formula, space group, functional, spin moment of U [μB], measured
tetragonal UAs₂ (uranium diarsenide), #129, AM05, 1.24, "ordered moment = 1.6 μB (for U, 4.2 K)"
rock salt uranium(II) oxide, -, MS2, 1.56, -